compound & symmetry & case & theory & result & experimental value \\
\hline
Mg2CrPO6 & Cmcm & - & r²SCAN & net moment 0.00 μB/atom & - \\
Sr2H3I & P-3m1 & ε_[1-100] = -1%, uniaxial & PET-OMat-S (machine-learned potential) & volume 20.0 Å³/atom & - \\
BaSc2HfO6 & R32 & constrained to the BaSc2TiO6 lattice & PBE & mean distance to the nearest neighbour 2.061 Å; mean distance from the Hf site to its 3 nearest neighbours 1.982 Å & - \\
Ta2Nb2CN3 & I4/mmm & +1.5% biaxial strain in the (001) plane & r²SCAN & density of states within about 0.2 eV of the Fermi level 0.460 states/eV per atom; energy relative to the unstrained cell 11.27 meV/atom; mean in-plane stress, positive in tension 10.71 GPa & - \\
FeOsBi2I2 & P2/m & - & PBE & net moment 0.16 μB/atom & - \\
PtNiCo3 & P3m1 & - & PBEsol & density of states within about 0.2 eV of the Fermi level 0.928 states/eV per atom; spin polarisation near the Fermi level -66.75 %; largest spin moment on one atom 1.811 μB & - \\
NiAs-type TiSb & - & ε_[0001] = +3%, uniaxial & PBEsol & lattice constant a 3.927 Å; lattice constant c 6.397 Å; density 6.594 g/cm³; mean distance to the nearest neighbour 2.774 Å; shortest distance from Sb to its first shell of neighbours 2.774 Å; longest distance from Sb to its first shell of neighbours 2.774 Å & unstrained TiSb (NiAs type, P63/mmc): a = 4.07 Å (X-ray diffraction) \\
CdTeMoO6 & - & atomically thin sheet, uniaxially strained in-plane by -1.5%, normal to a shortest lattice vector & LDA & theoretical band gap 3.04 eV & - \\